Task: estimate the transition-state theory on RPBE with PBEsol's prefactor result for a Pt adatom on Mo(100) (remark: the same calculation in r2SCAN+rVV10 missed its lab check on barriers).
Answer: single-path hopping rate in the most favourable direction at 25 °C 3.9 s⁻¹, single-path hopping rate in the most favourable direction at 100 °C 910 s⁻¹, single-path hopping rate in the most favourable direction at 250 °C 440000 s⁻¹ and single-path hopping rate in the most favourable direction at 400 °C 1.4e+07 s⁻¹

Q: What does r2SCAN+rVV10 give for the reaction SiH4(g) + H* → SiH3* + H2(g) (exchange with a surface group; the molecule's Si atom gives one of its own H atoms to the leaving group, and takes the surface's) at a surface N adatom on N-adatom 2×2 surface of InN(0001), covered with H (1.30 nm² cell) (remark: not checked against measurements; a higher saddle may lie on the way)?
A: The Ea from an intermediate is 3.55 eV, the relative energy of the transition state (zero = separated reactants) is 2.11 eV and the reverse barrier from the adsorbed products is 2.57 eV.

Q: What does r2SCAN on r2SCAN+rVV10 geometries give for an O atom (bonded to C) of intact adsorbed CO on TiN(111) slab capped by a complete layer of NH in place of the next N plane (coverage 1.08 per nm²) (remark: an idealized termination; a bond of the surface opens)?
A: The Bader charge on O in the ground state is -1.16 e.

Q: What does ωB97X-D3(BJ) give for the transition state of the gas-phase addition Mo((CH3)3CN)2(N(CH3)2)2 + BH3 → MoH(BH2NC(CH3)3)((CH3)3CN)(N(CH3)2)2 (singlet path, step 2 of 2)?
A: The absolute frequency of the imaginary mode is 257 cm-1, the Mo–B bond length (additional bond between the reactants) is 2.45 angstrom, the Mayer bond index of the additional Mo–B bond joining the two reactants is 0.28 and the net Hirshfeld charge on the first reactant moiety is 0.13 e.

Q: What does HSE06 ΔSCF on r2SCAN geometries give for the Al_Hf-La_Zr associate in ordered Hf0.5Zr0.5O2 (space group Pc, no. 7) (polar orthorhombic phase, Hf and Zr in alternate (001) planes, charge -2, atom: Al with 5 O at 1.82 to 2.01 Å, part of the defect) (remark: such values missed their lab check, which had only other elements)?
A: The Al 2p core-level shift with respect to Al_Hf in the -1 charge state is -0.24 eV.

Q: What does HSE give for the Ge_Y-N_O associate in C-type yttrium sesquioxide (charge -1, spin 1/2, on the Y site with 6 O at a mean 2.28 Å, about C1 symmetry, nucleus: O with 1 Ge at 1.95 Å and 3 Y at 2.31 to 2.48 Å, 1.95 Å from the atom with the most spin) (remark: this charge is never the stable one)?
A: The isotropic hyperfine parameter a for ¹⁷O is -79.2 MHz, the ¹⁷O anisotropic hfi parameter (A∥ − a)/2 is -15.1 MHz, the ¹⁷O CQ is -4.96 MHz, the nuclear quadrupole coupling asymmetry η is 0.07, the integrated spin magnetization in the atom's Voronoi volume is 0.101 electrons and the s-projected spin magnetization within the atom's PAW sphere is 0.009 electrons.

Task: estimate the transition-state theory on HSE06-D3(BJ)//r2SCAN+rVV10 result for the etch step HF(g) → F (on 1 Ti) + H (on 1 O), with the surface's Ti-F formed (HF splitting its H-F bond, starting over Ti and O) on anatase TiO2(001) fluorinated with 4.7 terminal F nm⁻² (1.28 nm² cell) (remark: not checked against measurements).
Answer: log10(rate/s⁻¹) per free site, from the gas at 1 Torr and 250 °C 4.3, log10(rate/s⁻¹) per free site, from the gas at 1 Torr and 600 °C 3.9, log10(k/s⁻¹) from the adsorbed state at 25 °C 10.8 and log10(k/s⁻¹) from the adsorbed state at 250 °C 11.5

Q: What does r²SCAN give for a Pb_Al center in Al7BN8 (space group Cm, no. 8) (an ordered alloy, on the 4b site with 4 N neighbours at a mean 1.90 Å)?
A: The number of unpaired electrons in the +1 charge state is 0.0, the number of unpaired electrons in the 0 charge state is 1, the number of unpaired electrons in the -1 charge state is 0.0 and the m_loc(Pb), q = 0, PAW-sphere projection is 0.14 μ_B.

Q: What does r2SCAN with semicore states give for an In atom (bonded to 5 O at 2.07 to 2.32 Å) in amorphous 3:2:1 indium-gallium-zinc oxide (defect-free, quenched sample 6) (remark: such values missed their lab check, which had only other elements; a learned potential made the glass)?
A: The QCC C_Q for In-115 is 292 MHz.

Task: estimate the HSE result for near-interface In_Al in an a-Al2O3/a-In3GaZn2O8 stack (0.3 Å into the amorphous Al2O3 from interface 1, at a site bonded to 4 O) (remark: one site in one model; the glass itself may hold the carrier; a charge may be bound only by the small cell; this method missed its lab check).
Answer: (+1/0) charge transition level above the a-In3GaZn2O8 VBM 0.83 eV, EC − Et (+1/0, a-In3GaZn2O8) 1.43 eV, (+1/0) charge transition level above the a-Al2O3 VBM 0.67 eV and EC − Et (+1/0, a-Al2O3) 4.77 eV

Task: estimate the r2SCAN-D4/SMD//B3LYP-D4 result for SiH(SiH3)F-SiH3 + H2O2 + F⁻ in water, oxidation at the Si-Si bond (cluster model of silicon) (3 further explicit waters, etchant at 1 mol/L, its parts already together, multistep oxidation) (remark: this method missed its lab check; the change with temperature is unreliable).
Answer: log10 k (Eyring, per bond, k in s⁻¹, 80 °C, 1 M preassociated etchant) 6.2

Task: estimate the harmonic transition-state theory on RPBE//rev-vdW-DF2 result for the elementary step CH3CH2CH2CH2* → CH3CH2CH2CH* + H* at the Co/Si-terminated (110) surface of CoSi2 (remark: the barrier may be too low, as DFT didn't follow the whole path).
Answer: log10 k_fwd (s⁻¹) at 200 °C 7.1, log10 k_fwd (s⁻¹) at 300 °C 8.2, log10 k_fwd (s⁻¹) at 400 °C 8.9 and lg(k_rev/s⁻¹) at 300 °C, site-normalised, unit coverages 8.8

Task: estimate the LAK ΔSCF on r2SCAN geometries result for an N atom (bonded to 5 Ti at 2.06 to 2.15 Å; 2.5 Å from the defect's centre; 2.1 Å into the electrode from the electrode's outer plane) at Al on Ti's site (0.4 Å outside the electrode's outer plane) in a stack of TiN(001)–monoclinic HfO2(010)–TiN(001) sandwich structure (remark: atoms' shifts narrowly missed their lab check; one small model of the interface; the stack has a lower, rebuilt form).
Answer: N 1s core-level shift relative to the same atom in the defect-free structure -0.33 eV

Q: What does r2SCAN ΔSCF give for the N_O-Zr_Ga associate in β-gallium sesquioxide (space group C2/m, no. 12) (charge 0, on the O site with 4 Ga at 1.87 to 2.07 Å and the Ga site with 6 O at 1.94 to 2.07 Å, atom: N with 3 Ga at 1.86 to 2.00 Å and 1 Zr at 2.11 Å, part of the defect) (remark: such values missed their lab check)?
A: The N 1s core-level shift with respect to N_O in the -1 charge state is 0.39 eV, the initial-state component of the N 1s XPS chemical shift, referenced to nitrogen substituting for oxygen in the -1 charge state is 0.40 eV and the final-state screening term in ΔEB(N 1s) relative to N_O(q = -1) is -0.01 eV.

Q: What does r2SCAN+rVV10 give for the reaction Ti-O + NH3 → Ti-NH2 + H-O of one molecule with one Ti-O bond in amorphous TiSi2O6 (at one 1.93 Å bond picked as typical, with the attacked Ti bonded to 5 O, and the leaving O to 3 Ti at angles of 92° and 128° to the bond, at the transition state) (remark: a learned potential made the glass; other bonds change too)?
A: The QTAIM charge of the attacked Ti center is 2.25 e, the net atomic charge of the leaving O from Bader analysis is -1.24 e, the Bader charge q of the N from the incoming molecule is -1.37 e and the Bader charge on the transferred H atom is 0.65 e.

Q: What does HSE give for a vacancy of Ge in alpha-quartz GeO2 (space group P3121) (net spin 0 μB at charge 0 and 1 μB at charge -1, in a metastable form at charge 0) (remark: a lower electronic state was found; it has rearranged away from the named sites; one charge is never the lowest (negative U); one vibration describes it poorly; from an extrapolated curve; such values missed their lab check)?
A: The S (q = -1, from the q = 0 geometry) is 76.

Q: What does HSE06 on r2SCAN geometries give for an O atom (bonded to 1 Ga and 3 Zn; 3.61 Å from the defect) at interstitial H (charge +1; as a hydroxyl; nearest metals Zn at 2.3 Å, Zn at 2.4 Å, Zn at 2.4 Å, Zn at 2.6 Å and Ga at 3.6 Å) in Ga-Zn-O in the amorphous phase (Ga:Zn at. ratio 1:1) (remark: such values missed their lab check; a learned potential made the glass)?
A: The NQCC C_Q for ¹⁷O is 3.41 MHz.

Task: estimate the HSE result for Ga_i near the a-HfO2/a-InGaZn4O7 interface (0.1 Å into the amorphous HfO2 from interface 2, bonded to 5 O at charge +3, bonded to 5 O at charge +1) (remark: one site in one model).
Answer: spin-only total magnetic moment of the supercell, charge state +1 0.00 μ_B, minimum bond length at the Ga atom (Ga–O bond), charge state +1 1.882 angstrom and atomic charge of Ga in the intrinsic atomic orbital basis, charge state +1 1.00 e

Q: What does PBE0-D3(BJ) on r2SCAN+rVV10 geometries give for the reaction Si-O + NH3 → Si-NH2 + H-O of one molecule with one Si-O bond in densified non-crystalline SiO2 (at one 1.63 Å bond picked for a low product, with the attacked Si bonded to 4 O, and the leaving O to 2 Si at an angle of 138° to the bond) (remark: barely checked against measurements; the glass is a bond-switching model; probably about 0.2 eV too low, to judge by coupled cluster on molecules)?
A: The E(TS) − E(free molecule) − E(empty glass) is 1.04 eV.

Task: estimate the HSE06-D3(BJ)//r2SCAN+rVV10 with a ωB97M-V cluster correction result for the reaction I* + H* → HI(g) (recombinative desorption) at the two atoms of one dimer (Ge-I and Ge-H) on otherwise Cl-terminated Si(001)-(2×1) (2.36 nm² cell) (remark: not checked against measurements).
Answer: energy of reaction including desorption of the gaseous product 2.47 eV, ΔE to the adsorbed products (before desorption) 1.64 eV and desorption energy of the gaseous byproduct 0.83 eV

Q: What does collision-limit rate theory on ωB97M-V//ωB97X-D3(BJ) give for the gas-phase ligand exchange CuI + Al(N(CH3)2)3 → Cu(N(CH3)2) + Al(N(CH3)2)2I (remark: not checked against measurements; no saddle was found, and the real rate may be far lower; the pair may be trapped as a complex)?
A: The log10 rate constant (upper bound, cm3 molecule-1 s-1, 100 °C, high-P limit) is -25.4, the log10 rate constant (upper bound, cm3 molecule-1 s-1, 200 °C, high-P limit) is -21.7, the log10 rate constant (upper bound, cm3 molecule-1 s-1, 300 °C, high-P limit) is -19.2 and the log10 rate constant (upper bound, cm3 molecule-1 s-1, 400 °C, high-P limit) is -17.4.

Q: What does LAK ΔSCF on r2SCAN geometries give for an O atom (neighbours Ga at 1.90 Å (which has 4 O), Zn at 1.99 Å (5 O), Ga at 2.00 Å (3 O); 2.53 Å from the defect) at an O vacancy (charge 0; the missing O was bonded to 3 Ga; nearest metals Ga at 2.2 Å, Ga at 2.3 Å, Ga at 2.3 Å, Zn at 2.8 Å and Ga at 3.1 Å) in amorphous In-Ga-Zn oxide (In:Ga:Zn = 1:4:1) (remark: not checked against measurements; a learned potential made the glass; includes a lasting rearrangement of the glass)?
A: The O 1s core-level binding energy shift relative to the O average in the defect-free film is -0.64 eV.

Q: What does optB88-vdW//rev-vdW-DF2 give for the reaction Ni(Me-amd)2(g) → Ni(s) + 2 CH3CHNCH3(g) + 2 HCN(g) + H2(g) (Me-amd: N,N'-dimethylacetamidinate) (remark: this method missed its lab check, putting depositions too far uphill)?
A: The electronic energy of reaction is 2.80 eV, the reaction Gibbs energy at 200 °C with all gaseous species at partial pressures of 1 bar is -0.52 eV, the reaction Gibbs energy at 300 °C with all gaseous species at partial pressures of 1 bar is -1.12 eV and the reaction Gibbs energy at 400 °C with all gaseous species at partial pressures of 1 bar is -1.70 eV.

Q: What does HSE give for the Si_Hf-Sn_Hf associate in monoclinic hafnium(IV) oxide (in its lowest form at each charge) (remark: its two charges lie on unlike sites or axes; not checked against measurements)?
A: The (0/-2) charge transition level above the VBM at -1.5% hydrostatic volume change is 4.343 eV, the (0/-2) charge transition level above the VBM at +1.5% hydrostatic volume change is 4.128 eV, the thermodynamic transition level ε(0/-2) relative to the valence band maximum under -2% biaxial strain in the (001) plane is 4.673 eV, the thermodynamic transition level ε(0/-2) relative to the valence band maximum under +2% biaxial strain in the (001) plane is 3.874 eV, the ε(0/-2) − E_VBM under [100] uniaxial stress at -1% strain is 4.359 eV and the ε(0/-2) − E_VBM under [100] uniaxial stress at +1% strain is 4.090 eV.